RPBE run on isolated Mn adatom at a close-packed step edge of V(110) (remark: the same calculation in r2SCAN+rVV10 missed its lab check on metal adatoms; the program warned about an electronic state; functionals disagree on its spin) finished: adatom binding energy at the foot of the step, relative to the free atom (negative if bound) = -3.347 eV
ωB97M-V/SMD//B3LYP-D4 with no outer waters and a literature proton hydration energy run on the aqueous equilibrium [As(C3H2O4)(OH)4]⁻ ⇌ [AsO2(C3H2O4)(OH)]²⁻ + H2O + H⁺, ligand, in any protonation state: malonate (remark: this method missed its lab check; the method's mean absolute error on like measurements is 4.1 log units) finished: pKa value at 25 °C = 5.7, ΔrG⦵(25 °C) = 32.7 kJ/mol
DD-r²SCAN run on alpha-quartz GeO2, S incorporated on the O sublattice, net spin 1 μB at charge +1 and 0 μB at charge 0 (remark: the same atoms are lower as another defect) finished: ΔQ in the one-dimensional configuration coordinate diagram (+1/0) = 2.55 amu^½ Å, ΔR_max between charge states +1 and 0 = 0.15 angstrom
r²SCAN+rVV10 run on Q³ α-cristobalite SiO2(101) surface (4.9 SiOH nm⁻²), loss peak (mostly the O-H stretch of weakly hydrogen-bonded OH bonded to Si) in the infrared difference spectrum (after less before, reacting groups only, field normal to the surface, 20 cm-1 line width) of the step O-SiMe3* + WF6 → O-WF5* + SiMe3F (earlier: SiMe3(NMe2) binds at O-H and loses NMe2 as HNMe2), 1.6 nm² cell (remark: such values missed their lab check in r2SCAN+rVV10; the product may have lower forms) finished: harmonic normal-mode frequency = 3692 cm^-1
r2SCAN run on cubic Sc2O3, O-site vacancy complexed with the H interstitial, charge +1, C1 symmetry, local vibrational mode: the 3rd highest of 3 (remark: the H fills the vacancy) finished: fractional contribution of the defect's hydrogen atom to the kinetic energy of the mode = 0.90, angle between ⟨110⟩ and the displacement of the defect H atom = 14 deg
RPBE//rev-vdW-DF2 run on carbon-depositing step CHCC* → CHC* + C* on aluminum-terminated NiAl(100) (remark: a much lower path may exist) finished: activation energy from the adsorbed reactant = 2.14 eV
HSE06 on r²SCAN geometries run on amorphous In-Ga-Zn oxide (In:Ga:Zn = 3:2:1), In atom (bonded to 6 O; to 5 O without the defect; 2.35 Å from the defect) at an O vacancy (charge +2; the missing O was bonded to 1 In and 2 Ga; nearest metals Ga at 1.7 Å, In at 2.3 Å, Ga at 2.9 Å, Ga at 3.0 Å and In at 3.5 Å) (remark: such values missed their lab check, which had only other elements; a learned potential made the glass) finished: ¹¹⁵In quadrupolar coupling constant C_Q = -146 MHz
rev-vdW-DF2 run on a parallel bilayer of Bi2Se3 in AbCaB AbCaB stacking, sites lettered from the bottom, anions in capitals (remark: not checked against measurements; sensitive to the choice of valence shells) finished: energy relative to AbCaB CaBcA stacking = 40.81 meV per unit cell, vertical separation between the closest atomic planes of neighboring layers = 2.905 angstrom
r²SCAN + transition-state theory with a kT/h prefactor run on Si_3≡C• defect near the interface of SiO2 on the polar faces of 4H-SiC, 0.8 Å into the 4H-SiC from interface 2, the C face, (000-1), of 4H-SiC against SiO2, total charge +1, reaction: among the atoms of C-H + H on an anion, a step that breaks O-H and forms C-H (remark: one path at one site in one model; a more direct path may be much lower; the same calculation in HSE06 missed its lab check) finished: base-10 logarithm of the reverse rate constant (s⁻¹) including zero-point energy at 125 °C = 8.5, base-10 logarithm of the reverse rate constant (s⁻¹) including zero-point energy at 400 °C = 10.5
transition-state theory on RPBE//r²SCAN+rVV10 run on (2×1) Si(100) with one hydrogen atom chemisorbed on each atom of the surface dimers, etch step (*Si)2(*SiH)Si• + CH3F(g) → (*Si)2(*SiH)SiF + CH3(g) (the dangling bond taking F from CH3F), 1.18 nm² cell (remark: r2SCAN+rVV10 missed its lab check on barriers; semilocal DFT tends to lower or remove radicals' barriers) finished: log10 of the reaction rate per free site in s⁻¹ from the gas phase at 1 Torr and 25 °C = -11.3, log10 of the reaction rate per free site in s⁻¹ from the gas phase at 1 Torr and 250 °C = -4.8, log10 of the reaction rate per free site in s⁻¹ from the gas phase at 1 Torr and 600 °C = -1.0
PBEsol ΔSCF on r²SCAN+rVV10 geometries run on clean Ti(0001), O atom (in CHO2; bonded to C, and to 3 Ti of the surface; one of 2 alike) of reacted HCOOH (split into CHO2 (on Ti) and H (on Ti)), coverage 0.84 per nm² (remark: not checked against measurements; other products may be lower) finished: BE(O 1s) + Φ(adsorbate-free surface) − BE(O 1s, O bonded to C in HCOOH gas) = -2.13 eV
PBEsol on HSE06 geometries run on monoclinic ZrO2, Nb incorporated on the Zr sublattice complexed with the F interstitial, charge -2, spin 1, about C1 symmetry, nucleus: Zr with 7 O at 2.03 to 2.30 Å, 3.39 Å from the atom with the most spin (remark: not checked against measurements; the sign means little, as η is near 1) finished: e²qQ/h (⁹¹Zr) = 33.0 MHz
r²SCAN+rVV10 run on freestanding Ga2O3 membrane with (010) faces and 7 cation layers, taken from the β polymorph (C2/m), indexed on a 12.2 × 3.0 × 5.8 Å cell, bare (remark: this method missed its lab check) finished: cation interlayer relaxation Δd_1,2 vs. bulk (counted from the surface inward, top and bottom averaged) = 14.0 %, cation interlayer relaxation Δd_2,3 vs. bulk (counted from the surface inward, top and bottom averaged) = -2.4 %, cation interlayer relaxation Δd_3,4 vs. bulk (counted from the surface inward, top and bottom averaged) = 1.0 %
r²SCAN-D4/SMD//B3LYP-D4 with 12 explicit outer waters run on ionization of [Sr(C6H4O2)(H2O)6] in water to its conjugate base [Sr(C6H4O2)(OH)(H2O)5]⁻ and H⁺, ligand, in any protonation state: catecholate (remark: the same calculation in ωB97M-V/SMD missed its lab check; the method's mean absolute error on like measurements is 2.6 log units; a species often fell apart among outer waters) finished: pKa value at 25 °C = 11.9
r²SCAN+rVV10 run on HfO2(-111) (monoclinic, fluorinated surface, 18.3 F/nm²), reaction Hf* + 4 F* + 2 H(Me2amd)(g) → Hf vacancy + HfF2(Me2amd)2(g) + 2 HF(g) (Me2amd = N,N'-dimethylacetamidinate) at a top Hf atom (originally bonded to 6 F; already out on the surface, 6.3 Å from its lattice site), in a rebuilt form of the surface, 1.31 nm² cell (remark: this method missed its lab check on which materials etch; the surface has many rebuilt forms, and lower ones may exist; the surface is metastable, as it has a lower form) finished: overall reaction energy, normalised to the number of atoms removed = 3.24 eV
PBEsol run on AuAl [#11], O interstitial complexed with an Al-site vacancy, vacancy on the 2e Al site whose nearest neighbor is Au at 2.61 Å, cell with β = 92° (remark: not checked against measurements; a lower pair with a displaced host atom isn't counted; only metastable, as the same atoms are lower as a pair) finished: formation energy relative to the most stable O site in the extreme Au-rich limit, where a native defect has zero formation energy = 1.29 eV, formation energy relative to the most stable O site in the extreme Al-rich limit, where a native defect has zero formation energy = 3.20 eV, ΔEf relative to the most stable O site (midpoint chemical potentials) = 2.24 eV